First-principles data

Ba2Pd3Ga4Sn (C222), neutral Ga vacancy (site 1 of 3), 30-atom cell, from the pure elements
functional: MACE-MPA-0 (machine-learned potential)
formation energy: 1.30 eV

LaZrSi (P4/nmm)
functional: PET-MAD-S 1.6 (machine-learned potential)
remark: without LO-TO splitting
highest zone-center phonon frequency: 242 cm-1

LiCdTi2Al2Ga2 (Fmm2)
functional: HISS
volume: 15.8 Å³/atom

Nowotny–Juza lithium zinc arsenide, (1 1 0) surface plane, 8.3 Å film
functional: PET-OMAD-S (machine-learned potential)
surface energy: 0.57 J/m2